Simulation summary

## NH3 on Rh(211) with 1.7 preadsorbed MeCp ligands per nm², supercell area of 1.78 nm²
rev-vdW-DF2 results
remark: the layer has a lower arrangement that the search missed
shortest bond from adsorbate N to surface Rh: 2.15 Å
N-H bond length within the adsorbate: 1.02 Å

## α-quartz SiO2 [P3221], Re on Si's site, charge 0, spin 1/2, about C2 symmetry
DD-PBE0 on HSE06 geometries results
net spin on all the O atoms: 0.23 electrons
net spin on all the Re atoms: 0.76 electrons
net spin on all the Si atoms: 0.02 electrons

## 4-atom Mg cluster supported on H-covered Ru(0001) (one full layer of H, all in fcc hollows), lowest-energy geometry found, no chemical reaction with the support
RPBE results
remark: the same calculation in r2SCAN+rVV10 missed its lab check
binding energy per atom against isolated adatoms (positive if bound): 0.23 eV
energy to detach one atom as an isolated adatom: 0.09 eV
energy per atom relative to the bulk metal: 0.22 eV
binding energy per atom against free atoms (positive if bound): 1.12 eV
energy to split into adsorbed clusters of 2 and 2 atoms: 0.27 eV

## baddeleyite-type HfO2, Si(Hf)–Li(i), charge 0, spin 1/2, about C1 symmetry, nucleus: Hf with 7 O at 2.04 to 2.24 Å, 3.37 Å from the atom with the most spin
HSE06 results
remark: this charge is never the stable one
net spin on the atom (in its Voronoi cell): 0.008 electrons
net p spin on the atom (in its PAW sphere): 0.001 electrons
net d spin on the atom (in its PAW sphere): 0.008 electrons

## cubic Y2O3, F(O)–V(Y), charge -1, spin 1/2, on the Y site with 6 O at a mean 2.28 Å, about C1 symmetry, nucleus: Y with 6 O at 2.23 to 2.32 Å, 2.3 Å from the atom with the most spin
r²SCAN on HSE06 geometries results
remark: this charge is never the stable one
net spin on the atom (in its Voronoi cell): -0.008 electrons

## Pca2₁ HfO2 with 3.12% Al on cation sites and 1.56% H on anion sites, unstressed, one Hf31AlO63H special quasi-random structure, single-domain, long axis labelled 1, positive 3 along the polarization relative to the fluorite parent phase
PBEsol results
remark: not checked against measurements
elastic constant C44: 90 GPa
elastic constant C55: 87 GPa
elastic constant C66: 129 GPa

## amorphous In-Ga oxide (In:Ga = 2:1), In atom (bonded to 6 O at 2.11 to 2.22 Å), defect-free, quenched sample 3
r²SCAN with semicore states results
remark: such values missed their lab check, which had only other elements; a learned potential made the glass
quadrupole coupling C_Q of ¹¹⁵In: 131 MHz

## solid Pt(C9H5F5NO)2 (C9H5F5NO has SMILES [O-]C(=Cc1ccccn1)C(F)(F)C(F)(F)F), hypothetical P21/c molecular crystal with 2 formula units in the primitive cell, packing taken from the Pd analog
PBE0-D4//rev-vdW-DF2 results
remark: the same calculation in rev-vdW-DF2 missed its lab check on differences between like compounds; melting and decomposition are ignored; this method overstates metal-organics' vapor pressures, on average over tenfold
log10 of the vapor pressure in Pa (25 °C): -6.1
log10 of the vapor pressure in Pa (150 °C): 1.3
log10 of the vapor pressure in Pa (200 °C): 3.2
log10 of the vapor pressure in Pa (250 °C): 4.7
sublimation temperature at a vapor pressure of 1 Torr: 444 K

## Mo [Im-3m, cubic], ordered alloy with tungsten at a site fraction x = 1/16 on the molybdenum sublattice, Mo15W cell in Pm-3m, no net charge, uniaxial-stress tension in [100], other stress components zero
PBEsol results
remark: not checked against measurements; earlier instabilities weren't tested; too small to tell from the k-mesh's error
change in the ideal tensile strength from the pure host's: -0.2 %

## pristine (-111) facet of m-ZrO2, Cl atom (bonded to Si; Cl-Si 2.21 Å) of intact adsorbed Si2Cl6, at a coverage of 0.75/nm²
HSE06 ΔSCF on r²SCAN+rVV10 geometries results
remark: not checked against measurements; at best metastable, as a reacted form is lower
core-level Cl 2p3/2 binding-energy shift (relative to Cl bonded to Si in gaseous Si2Cl6): -3.21 eV

## monoclinic ZrO2, space group P21/c, doped with gallium (6.25% of cation sites) and containing 1.56% compensating oxygen vacancies, epitaxially strained to the (001) plane of the polar phase at +3% biaxial strain, in its own lowest-energy orientation, single Zr30Ga2O63 SQS
HSE06 on r²SCAN+rVV10 geometries results
remark: not checked against measurements; the polar phase is strongly distorted
energy relative to the polar Pca21 film: -113.4 meV per formula unit

## heavily phosphorus-doped β-Ga2O3 (C2/m) with dopants occupying 8.33% of the gallium sites (3.2×10²¹ atoms/cm³), periodically repeated neutral dopants, site with 4 O neighbors and point symmetry m, r2SCAN lattice constants of the pristine host, no SOC
LAK on r²SCAN geometries results
remark: not checked against measurements; another form is close in energy, and other methods may prefer it; one dopant per cell can't show mixed charge states
number of free carriers per dopant in the host's bands: 0.00

## BP (F-43m) with S on 3.12% of the P sites (1.3×10²¹ cm⁻³), periodic array of neutral dopants, at the undoped r2SCAN lattice, no spin-orbit coupling
r²SCAN results
remark: not checked against measurements
number of free electrons per dopant: 1

## amorphous In-Zn oxide (In:Zn = 1:2), In atom (bonded to 6 O; 2.65 Å from the defect) at interstitial H (charge -1; as a hydroxyl; nearest metals Zn at 2.3 Å, Zn at 2.5 Å, In at 2.6 Å, In at 2.6 Å and In at 2.8 Å)
r²SCAN results
remark: such values missed their lab check, which had only other elements; a learned potential made the glass; it may ionize in a larger cell; metals trap two of the electrons, and in HSE06 such forms are almost never as stable as charge +1; includes a lasting rearrangement of the glass
quadrupole coupling C_Q of ¹¹⁵In: -109 MHz
field-gradient asymmetry η: 0.44

## amorphous SnO2, reaction Sn-O + H2 → Sn-H + H-O of one molecule with one Sn-O bond, at one 2.03 Å bond picked as typical, with the attacked Sn bonded to 6 O, and the leaving O to 3 Sn at angles of 107° and 127° to the bond
transition-state theory on r²SCAN+rVV10 results
remark: not checked against measurements; a learned potential made the glass; the search is unsure in glasses with a metal; reducing the cations instead may be far more favourable; the attacked bond doesn't fully break; no tunnelling or back reaction
log10 of the rate constant in s⁻¹ (once the molecule is beside the bond, 400 °C): 0.1
log10 of the rate per bond in s⁻¹ (in equilibrium with the gas at 1 bar, 400 °C): -9.5
log10 of the rate constant in s⁻¹ (once the molecule is beside the bond, 900 °C): 5.4
log10 of the rate per bond in s⁻¹ (in equilibrium with the gas at 1 bar, 900 °C): -2.6

## gaseous NbH3, name: niobium trihydride
G0W0@ωB97X-D3(BJ)//ωB97X-D3(BJ) results
remark: not checked against measurements; a structure keeps a stray imaginary mode
binding energy of occupied level 1 (counted from the highest, with levels of like energy grouped): 8.4 eV
binding energy of occupied level 2 (counted from the highest, with levels of like energy grouped): 10.4 eV
binding energy of occupied level 3 (counted from the highest, with levels of like energy grouped): 10.7 eV
binding energy of occupied level 4 (counted from the highest, with levels of like energy grouped): 11.5 eV

## alpha-GaN, Sn(Ga)–V(N), charge +1, spin 1/2, about C1 symmetry, nucleus: Ga with 3 N at 1.90 to 1.93 Å, 3.24 Å from the atom with the most spin
r²SCAN on HSE06 geometries results
remark: the isotropic part lacks core polarization; in a test radical the isotropic part was over 25% off the all-electron value
isotropic ⁶⁹Ga hyperfine coupling a: 431 MHz
axial ⁶⁹Ga hyperfine coupling b (A∥ = a + 2b): 29.2 MHz

## substitutional P on the Cu site at the coincidence-site interface of Al-terminated θ-CuAl2(001) and N-terminated WC-structured TaN(0001), A = 1.08 nm² per solute, coincidence lattice of 3:15 surface meshes, azimuthal rotation 15°, TaN strained by 0.1% and -3.7%
PBEsol results
remark: not checked against measurements; an idealized interface, with no sites tried inside the TaN
segregation energy from a substitutional site in bulk CuAl2 (negative if bound) (most stable site): -0.87 eV

## diffusion of the pair of substitutional Cl and a vacancy on Al sites in bulk L12 Al3Sc
PBEsol results
remark: not checked against measurements
migration barrier: 1.51 eV

## CuInP2S6-type monolayer of AgScP2S6, paraelectric phase, on the ferroelectric lattice
PBEsol results
remark: not checked against measurements; it has no polar well
energy relative to the polar form: 0.0 meV per 10-atom cell

## pristine (110) facet of Ta, ordered monolayer of the phosphonic acid C4H11O3P (R-PO(OH)2 → RPO3* + H2, R = butyl), surface density 3.72 molecules per nm², 2 in each cell
BEEF-vdW on rev-vdW-DF2 geometries results
remark: not checked against measurements
reaction energy per molecule (from the uncoated surface and the gas, negative if favourable): -3.91 eV
work function of the uncoated surface: 5.01 eV

## SiH4* + Br* → SiH3* + HBr* step on Si-terminated WSi2(112) (tetragonal phase) at 6.4 nm⁻² Br precoverage, supercell area of 1.24 nm²
rev-vdW-DF2 results
remark: this method missed its lab check on clean surfaces' barriers; the surface itself rearranges; the layer rearranges into a higher form than its reference, and a lower one may exist; the layer has a lower arrangement that the search missed; the barrier may be too high, as the path starts above the reactants' lowest state
activation barrier from the separately adsorbed reactants: 2.22 eV

## MoP [P-6m2, hexagonal], substrate-free layer, 0.65 nm thick, parallel to the (11-20) plane, thickness: 4 atomic layers, adsorbate: N (ordered, top side only), coverage: 5.6 atoms/nm²
PBEsol on rescaled r²SCAN geometries results
remark: functionals differ widely on its moments
largest atomic magnetic moment: 0.11 μB
lowest atomic magnetic moment (negative if opposed to the largest): -0.01 μB
net sum of the atomic magnetic moments (per 9-atom cell): 0.14 μB

## RuAl [Pm-3m, cubic], substrate-free layer, 1.12 nm thick, parallel to the (111) plane, thickness 13 atomic layers, two Al-terminated surfaces, plus an ordered top-side O adlayer, areal density 6.5 at./nm²
r²SCAN results
remark: this method missed its lab check on elements' work functions
work function (mean of the top and bottom faces): 5.16 eV